At the WC level, a (100)-oriented epsilon-InAu3 surface (9.4 Å thin film) shows a DOS near EF (about ±0.2 eV) of 0.415 states/eV per atom.
According to WC, Pt2Mo-type Ni2V has a DOS near EF (about ±0.2 eV) of 0.848 states/eV per atom and a Fermi-surface average of vF of 3.501 10⁵ m/s.
At the DFT-PBEsol level, Pd2SnGe (Pmn21) shows a DOS near EF (about ±0.2 eV) of 0.225 states/eV per atom.
According to rev-vdW-DF2, the (0001) surface of Ga (R-3m) (12.3 Å film) has a DOS near EF (about ±0.2 eV) of 0.462 states/eV per atom.
At the DFT-PBEsol level, a slab model of the (111) surface of IrSi2 (around 10 angstroms thick, outermost silicon swapped out for aluminum) shows a DOS near EF (about ±0.2 eV) of 0.422 states/eV per atom.
According to DFT-r2SCAN, a sheet of TiSn2Se6 (C2/m) (1 layer) has a DOS near EF (about ±0.2 eV) of 0.175 states/eV per atom.
According to DFT-PBE, a (001)-oriented orthorhombic NiFeCeSi surface (Cmcm) (8.0 Å thin film) (remark: doubtful) has a DOS near EF (about ±0.2 eV) of 1.459 states/eV per atom, an electron spin polarization in an energy window around EF of -41.58 % and a highest spin moment of any atom of 1.206 Bohr magnetons.
At the PW91 level, a (010)-oriented orthorhombic TiSi surface (Cmmm) (10.3 Å thin film) shows a DOS near EF (about ±0.2 eV) of 0.709 states/eV per atom.
According to WC, a (001)-oriented rocksalt BiHo surface (6.3 Å thin film) has a DOS near EF (about ±0.2 eV) of 8.977 states/eV per atom, an electron spin polarization in an energy window around EF of -95.82 % and a highest spin moment of any atom of 3.608 Bohr magnetons.
According to DFT-r2SCAN, a (11-20) film of TiTaC (about 9 Å thick, with V for the outermost Ta) has a DOS near EF (about ±0.2 eV) of 0.727 states/eV per atom.
According to DFT-PBEsol, the (11-20) surface of Cr2NCl (P3m1) (6.3 Å film) (remark: doubtful) has a DOS near EF (about ±0.2 eV) of 0.775 states/eV per atom.
At the WC level, a (001) film of NiCu4 (about 11 Å thick ({311} on the underlying cubic axes), with Al for the outermost Cu) shows a DOS near EF (about ±0.2 eV) of 0.443 states/eV per atom.